We ran r2SCAN+rVV10 on La₃AlSe₆ (lanthanum aluminum selenide) (No. 36) and found that its formation energy per atom is -2.0 eV per atom.
We ran r2SCAN on cubic lead magnesium tungstate and found that its formation energy per atom is -2.1 eV per atom.
We ran r2SCAN on Co3SnTe5 (P2/m) and found that its formation energy per atom is -0.2 eV per atom.
We ran r2SCAN on intermetallic SrIr₄In₈ (No. 139) and found that its formation energy per atom is -0.3 eV per atom.
We ran r2SCAN+U+rVV10 on Rb₃NaCo₂Cl₈ (rubidium sodium cobalt chloride) (No. 164) and found that its formation energy per atom is -1.7 eV per atom.
When intermetallic Ag₃Au₂In₂ (No. 12) is calculated with r2SCAN, the formation energy per atom is -0.1 eV per atom.
When intermetallic Ni₃Cu (No. 139) is calculated with r2SCAN, the formation energy per atom is 0.0 eV per atom.
When intermetallic Fe₆Pd₅Pt (No. 71) is calculated with r2SCAN, the formation energy per atom is -0.2 eV per atom.
When intermetallic WMo (No. 65) is calculated with r2SCAN, the formation energy per atom is 0.0 eV per atom.
When UHI₂ (No. 160) is calculated with r2SCAN+rVV10, the formation energy per atom is -1.0 eV per atom.
When intermetallic ScPd₄Au (No. 65) is calculated with r2SCAN, the formation energy per atom is -0.6 eV per atom.
We ran r2SCAN on GaZrSe (gallium zirconium selenide) (No. 139) and found that its formation energy per atom is -1.1 eV per atom.
We ran r2SCAN on intermetallic BaMgAu₂Sn (No. 119) and found that its formation energy per atom is -0.7 eV per atom.
We ran r2SCAN on TlCrS₂ (thallium chromium sulfide) (No. 11) and found that its formation energy per atom is -0.8 eV per atom.
When ZrSbSe4 (C2/m) is calculated with r2SCAN+rVV10, the formation energy per atom is -0.9 eV per atom.
When PaMn2Si2C (P4/mmm) is calculated with r2SCAN, the formation energy per atom is -0.5 eV per atom.